Computed values

formula & space group & case & theory & remark & result & experiment \\
\hline
Ra$_{4}$Ba$_{2}$As$_{3}$I$_{3}$ & P$\bar{1}$ & - & PBEsol & doubtful & hole effective mass m$_{h}$* harmonically averaged over directions 1.260 m_0 & - \\
Pt-Pd-Li-Au compound Pt$_{4}$Pd$_{6}$LiAu & I4/mmm & - & r2SCAN+rVV10 & - & calculated electronic band gap 0.00 eV & - \\
SnSiO$_{4}$ & I$\bar{4}$ & - & DD-RSH-CAM & - & calculated electronic band gap 8.15 eV & - \\
Mo$_{3}$TiSe$_{2}$Te$_{6}$ & P3m1 & +1% uniaxial strain along [1-100] & HSE06 & - & calculated electronic band gap 0.00 eV & - \\
PtZnSi & P4/nmm & - & r2SCAN & - & ρλ along the c-axis 13.40 10⁻¹⁶ Ω m² & - \\
CsAgSnCl6 & P312 & +4.5% shear strain between [11-20] and [1-100] & r2SCAN & - & minimum optical phonon frequency ω$_{min}$ at the Γ point (imaginary modes negative) 20.41 cm^-1; one-third of the trace of the high-frequency dielectric tensor 2.611; direction-averaged n(0) 1.616 & - \\
InAl$_{5}$SbAs$_{5}$ & Cm & - & r2SCAN & - & average distance from In to its 4 nearest neighbors 2.675 Å; average distance from Al to its 4 nearest neighbors 2.546 Å & - \\
MoCrSi$_{4}$C$_{6}$ & P3m1 & - & PBEsol & - & formation enthalpy 0.10 eV/atom & - \\
Zn$_{3}$TeS$_{2}$ & I2$_{1}$2$_{1}$2$_{1}$ & +3% biaxial strain in the (001) plane & HISS & - & calculated electronic band gap 2.16 eV & - \\
Sc2Se3 & Pnma & - & r2SCAN+rVV10 & - & volumetric mass density 5.175 g/cm^3; average nearest-neighbour interatomic distance 2.743 Å; length of lattice vector a 10.55 Å; lattice constant b 3.769 Å; cell length c 10.55 Å; average Sc-site bond length (first coordination sphere) 2.768 Å & Sc2Se3 (Sc2S3 type, orthorhombic, Fddd): density = 4.55 g/cm³ (298 K) \\
V-Ni compound V$_{4}$Ni & C2/m & - & HSE06 & - & electronic DOS in a window of about ±0.2 eV centered on the Fermi energy 0.638 states/eV per atom & - \\
Sr$_{2}$SeH$_{2}$ & I4/mmm & - & PBEsol & - & V/N 19.6 A^3/atom & - \\